Computed values

## FeIr4AgGa2 in P4/mmm
PBEsol results
magnetic moment: 0.51 Bohr magnetons per atom

## S in Cmcm
vdW-DF2 results
average electron effective mass: 0.36 mₑ

## Ag2Li7Mg5Ni4 in Cm
r2SCAN results
lattice constant a: 17.85 Å
b: 4.410 Å
c-axis lattice parameter: 7.508 Å
volumetric mass density: 3.804 g cm⁻³
average nearest-neighbour interatomic distance: 2.607 Å
∠(a, c) of the conventional cell: 113.6 deg

## Ru5Cu2Ni in R-3m
PBEsol results
magnetic moment: 0.13 Bohr magnetons per atom